{"formula": "CoPdB2", "sg": "P21/c", "case": "2 + 2 superlattice", "xc": "PET-OMat-S (machine-learned potential)", "formation energy from the elements [eV per atom]": -0.08}
{"formula": "NiPtZn6", "sg": "P4/mmm", "case": "1 + 1 superlattice", "xc": "optB88-vdW", "formation energy from the elements [eV per atom]": -0.37}
{"formula": "ZrSnS4", "sg": "C2/m", "xc": "LDA", "formation energy from the elements [eV per atom]": -1.04}
{"formula": "tetragonal NiPtSi", "sg": "P4/nmm", "xc": "LDA", "formation energy from the elements [eV per atom]": -0.70}
{"formula": "tetragonal Ti2ON", "sg": "P4/mmm", "xc": "rMS-RPBEl", "formation energy from the elements [eV per atom]": -1.89}
{"formula": "Pt6SnPb", "sg": "R-3m", "case": "2 + 2 superlattice", "xc": "PBEsol", "formation energy from the elements [eV per atom]": -0.24}
{"formula": "cubic Cr6CuPt", "sg": "Pm-3", "case": "1:1 superlattice", "xc": "optB86b-vdW", "remark": "doubtful: it includes the strain energy of another functional's geometry", "formation energy from the elements [eV per atom]": 0.10}
{"formula": "cubic PtAg3", "sg": "Pm-3m", "xc": "HSE06", "formation energy from the elements [eV per atom]": -0.02}
{"formula": "tetragonal SrFeCoP2", "sg": "I-4m2", "xc": "HSE06", "formation energy from the elements [eV per atom]": -0.53}
{"formula": "CsRbCaMgSb2", "sg": "Pm", "case": "2 + 2 superlattice", "xc": "PET-OMat-S (machine-learned potential)", "formation energy from the elements [eV per atom]": -0.69}
{"formula": "tetragonal MnOF2", "sg": "P4/mmm", "xc": "SCAN+rVV10", "remark": "doubtful: it includes the strain energy of another functional's geometry", "formation energy from the elements [eV per atom]": -2.23}
{"formula": "monoclinic Nb2ZrTiSi4", "sg": "Pm", "xc": "r2SCAN", "formation energy from the elements [eV per atom]": -0.74}
{"formula": "orthorhombic Ta5Mn", "sg": "Cmmm", "xc": "SevenNet-l3i5 (machine-learned potential)", "formation energy from the elements [eV per atom]": 0.01}
{"formula": "defect chalcopyrite mercury gallium sulfide", "xc": "LDA", "remark": "doubtful: it includes the strain energy of another functional's geometry", "formation energy from the elements [eV per atom]": -0.66}
{"formula": "tetragonal Pt2InGaSi2", "sg": "P-4m2", "case": "1:1 superlattice", "xc": "SevenNet-l3i5 (machine-learned potential)", "formation energy from the elements [eV per atom]": -0.49}
{"formula": "rhombohedral V3Cr3Sn2", "sg": "R-3", "case": "2:2 superlattice", "xc": "PBEsol", "formation energy from the elements [eV per atom]": 0.01}